DFT results

| Compound | Symmetry | Case | Method | Remark | Result |
|---|---|---|---|---|---|
| IrSi | Pnma | interstitial C (C_i) diffusion, at the highest saddle for diffusion in three dimensions, C next to 3 Si and 1 Ir, host Si displaced off the lattice sites | DFT-r2SCAN | - | vibrational quantum of C for the lower of two modes orthogonal to the reaction coordinate (rigid host) 65 meV; higher vibrational energy ħω of C perpendicular to the migration path (host atoms fixed) 83 meV |
| monoclinic Ga2O3 | - | Pt interstitial | DFT-r2SCAN | this charge state isn't settled | platinum Bader net charge at a total defect charge of +5 1.87 e; platinum Bader net charge at a total defect charge of +4 1.66 e; platinum Bader net charge at a total defect charge of +2 0.71 e; platinum Bader net charge at a total defect charge of 0 -0.12 e |
| first intermediate in the aqueous cleavage of the Si-As bond of Si(OH)3-AsH2 (a cluster model of arsenic-doped silicon) by HF2⁻ | - | 3 further explicit waters, etchant at 1 mol/L, associative path; at this point: adduct | ωB97M-V/SMD//B3LYP-D4 | - | Si-As WBO (bond to leaving group) 0.84; IAO charge on the central Si atom 1.64 e; leaving-arsenic IAO charge -0.19 e; Si–F Wiberg index for the newly created bond 0.45 |
| otherwise hydrogen-covered (000-1) face of 4H-SiC with bilayer steps | - | reaction CH3* + H* → CH4(g) (recombinative desorption) at two neighbouring atoms of a step's edge (Si-CH3 and Si-H), 2.62 nm² cell | rev-vdW-DF2//r2SCAN+rVV10 | not checked against measurements; a state with two lone dangling bonds may have a lower, spin-polarized form; a structure isn't fully relaxed; its electronic state is in doubt | reaction energy including product desorption 2.72 eV; ΔEr to the adsorbed product state, prior to desorption 2.57 eV; desorption energy of the volatile product 0.16 eV |
| low-density amorphous InGaZnO4 (5.24 g/cm³) | - | In atom (with a share of the trapped electrons; neighbours O at 2.11, 2.12, 2.15 and 2.42 Å; nearest metal Zn at 2.73 Å; 1.71 Å from the defect) at an O vacancy (charge 0; the missing O was bonded to 2 In and 2 Zn; nearest metals In at 1.7 Å, Zn at 1.9 Å, In at 2.1 Å, Zn at 2.1 Å and Ga at 3.4 Å) | DFT-r2SCAN | such values missed their lab check, which had only other elements; a learned potential made the glass | C_Q(¹¹⁵In) -269 MHz; electric field gradient asymmetry parameter 0.50 |
| perovskite-structured BaSnO3 | - | (111) film at +2% biaxial strain, space group R-3c | DFT-PBEsol | not checked against measurements; functionals give different space groups | strain energy E_strain relative to the zero-stress cell 47.5 meV per formula unit; avg. in-plane stress (tensile +, compressive −) 5.4 GPa |
| wurtzite GaN | P6_3mc | In at the Ga position, neutral, 1e20 defects/cm³, averaged over directions | r2SCAN + T-matrix and Boltzmann transport | this method missed its lab check | loss of lattice thermal conductivity (LTC) at 300 K 39 %; thermal resistivity increment ΔW (300 K) 2.6 m K/kW |
| gas-phase reaction V(NEt2)4 + NH3 → V(NH2)(NEt2)3 + HNEt2 | - | - | ωB97M-V//PBE0-D3(BJ) | not checked against measurements; the barrier from the reactants' complex may be much higher | one-step enthalpic barrier at 298 K, measured from the isolated reactants 75.9 kJ mol⁻¹; ΔG‡ (298 K, 1 bar), one step, relative to separated reactants 130 kJ mol⁻¹; ΔG‡ (500 K, 1 bar), one step, relative to separated reactants 165 kJ mol⁻¹; ΔG‡ (700 K, 1 bar), one step, relative to separated reactants 198 kJ mol⁻¹ |
| half-Heusler NiMgSb | - | averaged over orientations, single crystal with fully diffuse surfaces | r2SCAN + a Boltzmann size-effect model | not checked against measurements; its bulk resistivity comes from a calculation that missed its lab check | thin-film resistivity at 295 K and 5 nm thickness 18.6 μΩ·cm; thin-film resistivity at 295 K and 10 nm thickness 13.7 μΩ·cm; thin-film resistivity at 295 K and 20 nm thickness 11.1 μΩ·cm; thin-film resistivity at 295 K and 50 nm thickness 9.50 μΩ·cm |
| gas-phase ligand exchange ScCp2Cl + BH3 → ScHCp2 + BH2Cl | - | - | ωB97M-V//ωB97X-D3(BJ) | not checked against measurements | reaction enthalpy ΔHr (298 K) 114.2 kJ mol⁻¹; Gibbs free energy change for the reaction at 100 °C and 1 bar 109.7 kJ mol⁻¹; Gibbs free energy change for the reaction at 200 °C and 1 bar 108.3 kJ mol⁻¹; Gibbs free energy change for the reaction at 300 °C and 1 bar 106.9 kJ mol⁻¹; Gibbs free energy change for the reaction at 400 °C and 1 bar 105.5 kJ mol⁻¹ |
| the reaction BHOC(CH3)(CHC(CH3)(O))* → acac* + BH* on Ru(10-11) | - | acac: acetylacetonate | rev-vdW-DF2 | this method missed its lab check; a lower path, on which other bonds change too, may exist; the barrier may be too low, as DFT didn't follow the whole path | activation barrier relative to the adsorbed reactant 1.05 eV |
| a-InGaZnO (In:Ga:Zn = 1:3:6) | - | O atom (bonded to 1 In and 3 Zn; 3.92 Å from the defect) at interstitial H (charge +1; as a hydroxyl; nearest metals Zn at 2.5 Å, Zn at 2.5 Å, In at 2.7 Å, Ga at 2.9 Å and Zn at 3.0 Å) | DFT-r2SCAN | such values missed their lab check; a learned potential made the glass; the structure isn't a minimum in HSE06 | ¹⁷O quadrupole coupling constant (C_Q) 2.61 MHz; electric field gradient asymmetry parameter 0.67 |